DFT results

formula; space group; functional; remark; result
BaCu2S4Ti; Pbcm, orthorhombic; r2SCAN+rVV10; -; magnetic moment 0.0 μB/atom
OsPt3Si2(111); P-4m2, tetragonal; r2SCAN meta-GGA; -; work function φ 5.2 eV
CsHf2Ir8Sb2; P4/mmm, tetragonal; r2SCAN meta-GGA; -; V/N 20 Å^3/atom
AuGa2LiO4; P-3m1, trigonal; r2SCAN meta-GGA; -; "crystallographic density D_x 8.14 g/cm3; energy relative to competing phases 44 meV per atom; cohesive energy of the solid 4.51 eV per atom"
AsPZr; C2/m, monoclinic; r2SCAN meta-GGA; -; "modulus of rigidity 56 GPa; Young's modulus E 140 GPa"
Mo2S2Se3SiTe; P2_1/c, monoclinic; r2SCAN meta-GGA; -; V/N 26 Å^3/atom
ordered K0.5Na0.5P; P2_12_12_1, orthorhombic; the study of doping limits (r2SCAN, against HSE06's band edges); -; "p-type pinning level E_pin − E_VBM -0.17 eV; n-type dopability limit below the conduction-band minimum (CBM) 0.26 eV; doping limit (lesser of n-type and p-type) -0.17 eV"
Ba3O12Sc2Te2; Pn-3m, cubic; r2SCAN meta-GGA; without LO-TO splitting; maximum zone-center phonon frequency (no LO-TO splitting) 766 cm⁻¹